{"formula": "Ca2InSn", "sg": "P4/mmm", "xc": "r2SCAN", "unscreened Drude plasma energy [eV]": 5.99, "minimum Drude plasma frequency over polarization directions [eV]": 5.68, "lowest-energy plasmon [eV]": 11.65, "plasmonic quality factor −ε1/ε2 at 633 nm": 1.1, "percentage of solar radiation absorbed by an opaque slab [%]": 30, "visible transmittance T_vis at a film thickness of 10 nm [%]": 43}
{"formula": "intermetallic AgGa₅Al₄", "sg": "C2/m, no. 12", "xc": "r2SCAN", "unscreened Drude plasma energy [eV]": 7.17, "minimum Drude plasma frequency over polarization directions [eV]": 5.20, "lowest-energy plasmon [eV]": 14.14, "plasmonic quality factor −ε1/ε2 at 633 nm": 1.0, "percentage of solar radiation absorbed by an opaque slab [%]": 19, "visible transmittance T_vis at a film thickness of 10 nm [%]": 11}
{"formula": "intermetallic Mg₃CuIn", "sg": "C2/m, no. 12", "xc": "r2SCAN", "unscreened Drude plasma energy [eV]": 6.16, "minimum Drude plasma frequency over polarization directions [eV]": 5.25, "lowest-energy plasmon [eV]": 11.46, "plasmonic quality factor −ε1/ε2 at 633 nm": 0.30, "percentage of solar radiation absorbed by an opaque slab [%]": 26, "visible transmittance T_vis at a film thickness of 10 nm [%]": 13}
{"formula": "zirconium nickel phosphide ZrNi₃P₂", "sg": "C2/m, no. 12", "xc": "r2SCAN", "unscreened Drude plasma energy [eV]": 2.44, "minimum Drude plasma frequency over polarization directions [eV]": 1.99, "lowest-energy plasmon [eV]": 20.40, "percentage of solar radiation absorbed by an opaque slab [%]": 47, "visible transmittance T_vis at a film thickness of 10 nm [%]": 25, "spectral extent of optical hyperbolicity [eV]": 0.00}